DFT results

formula	space group	case	theory	remark	result
BaRu2O8	C2/m	(110) surface, 14.1 Å film	HSE	-	largest spin moment on one atom 0.445 μB
Cu2SbTe3	Cc	(010) surface, 14.7 Å film	mBEEF	-	work function 5.23 eV
Ni4InSn6	I-42m	(001) surface, 4.7 Å film	PBEsol+DMFT	-	largest lasting moment of a d shell in the paramagnet 0.048 μB; largest instantaneous moment of a d shell 0.959 μB; mass enhancement of the quasiparticles 1.173
WMo3S2Se6	P-6m2	S-site Cl, 1 in 6	HSE06+D3(BJ)	doubtful: the moment doesn't fit the electron count, so bands are partly filled on this k-mesh	calculated widest gap near the Fermi level 0.483 eV; calculated gap between filled and empty levels 0.000 eV; net spin moment of the cell 0.777 μB; largest spin moment on one atom 0.168 μB
TaNb2Al9	C2/m	(100) surface, 8.5 Å film	BEEF-vdW	-	density of states within about 0.2 eV of the Fermi level 0.804 states/eV per atom
Zn4Al	R-3m	(10-11) surface, 9.6 Å film	r²SCAN	doubtful	density of states within about 0.2 eV of the Fermi level 0.294 states/eV per atom
Pt4NiAg	P4/mmm	(101) surface, 8.0 Å film	r²SCAN	-	calculated band gap 0.00 eV
Cd4SnS4Se	Cm	-	v2-sregTM	-	density of states within about 0.4 eV of the Fermi level 0.091 states/eV per atom
Fe7Ni2	-	(0001)-oriented film, about 7 Å thick ({111} on the underlying cubic axes)	GGA-PBEsol	-	net moment 2.19 μB/atom
CrPt2Al4	C2/m	-	rev-vdW-DF2	-	density of states within about 0.4 eV of the Fermi level 0.250 states/eV per atom; largest spin moment on one atom 2.828 μB
Sr2CaMg3	-	(110)-oriented film, about 9 Å thick (on the ordered crystal's own axes), with Y for the outermost Ca	r²SCAN	-	density of states within about 0.2 eV of the Fermi level 1.112 states/eV per atom
Lu4SnGeTe2	I-4	-	LAK	doubtful: it includes the strain energy of another functional's geometry	energy of mixing from Lu2GeTe and Lu2SnTe in the I-42d structure -0.246 meV/atom
Ti3V	Cmcm	(001) surface, 8.5 Å film	r²SCAN	-	surface energy 2.00 J/m2
MnIrCoAl	F-43m	(110) surface, 4.1 Å film	r²SCAN	doubtful	spin polarisation near the Fermi level -35.08 %
Mo3S5Te	-	S-site I (site 3 of 5) in a sheet, 1 in 15	HSEsol	-	calculated widest gap near the Fermi level 0.788 eV; net spin moment of the cell 1 μB; largest spin moment on one atom 0.586 μB
MgNb2Ir2	P4/mbm	-	GGA-PBEsol	-	bulk modulus 202 GPa
Ba3MgAg2	P4/mmm	-	WC	-	density of states within about 0.4 eV of the Fermi level 0.863 states/eV per atom
Cr3Si (trichromium silicide)	Pm-3n	Cr-site Co, 1 in 24	r²SCAN	-	density of states within about 0.4 eV of the Fermi level 0.733 states/eV per atom
MnCrF5	C2/c	Cr-site Cd, 25% Cd	r²SCAN	-	net spin moment of the cell 28 μB; largest spin moment on one atom 4.215 μB
Mg3ZrPd4	P4/mmm	neutral Zr on the Pd site (8-fold site), 32-atom cell	r²SCAN	-	density of states within about 0.4 eV of the Fermi level 0.528 states/eV per atom
BaSb3	C2/m	Si substituting for Sb (3-fold site), 1 in 24	r²SCAN	-	lattice constant a 10.92 Å; lattice constant b 8.558 Å; lattice constant c 6.569 Å; mean distance from the doped site to its 3 nearest neighbours 2.640 Å; change in volume per atom -1.103 %
Sn6Ge7Si3	Pm	-	HSE	-	calculated gap between filled and empty levels 0.000 eV
TiNbCSn	P-3m1	neutral Nb on the Ti site, 32-atom cell	GGA-PBEsol	-	density of states within about 0.4 eV of the Fermi level 0.525 states/eV per atom
LiBSe2	I-42d	-	HSE	-	energy of formation -0.65 eV/atom
Pt3Al	P4/mbm	Mn substituting for Al, 1 in 8	r²SCAN+rVV10	-	density of states within about 0.4 eV of the Fermi level 0.557 states/eV per atom; spin polarisation near the Fermi level 3.71 %; net spin moment of the cell 5.018 μB; largest spin moment on one atom 4.167 μB
Fe4Zn3	I4/mmm	(001) surface, 10.0 Å film	BEEF-vdW	-	work function 4.14 eV
Sc4Co3RuC8	I-42m	-	r²SCAN	-	density 5.517 g/cm³; mean distance to the nearest neighbour 1.760 Å; lattice constant a 4.797 Å; lattice constant c 14.49 Å; mean distance from Ru to its 4 nearest neighbours 2.071 Å; mean distance from Co to its 4 nearest neighbours 2.015 Å
Hf3ZrSe8	R-3m	-	rev-vdW-DF2	-	energy of formation -1.34 eV/atom
Sc2InN3	Pmmn	(010) surface, 6.8 Å film	r²SCAN	-	calculated smallest direct gap 1.846 eV
LaIrGe	P2_13	-	GGA-PBEsol	-	Poisson's ratio (Hill average) 0.451; longitudinal speed of sound in a polycrystal 3.597 km/s; transverse speed of sound in a polycrystal 1.071 km/s; elastic Debye temperature 128.9 K
GaAl2N3	C2/m	N-site P (site 1 of 4), 1 in 18	r²SCAN+D3(BJ)-ATM	doubtful: it includes the strain energy of another functional's geometry	substitution energy 5.52 eV
rock-salt cadmium(II) oxide	-	neutral O self-interstitial, 32-atom cell	GGA-PBEsol	doubtful: the average over energy may be far from the value at the Fermi level itself, and can even change the other way	density of states within about 0.4 eV of the Fermi level 0.259 states/eV per atom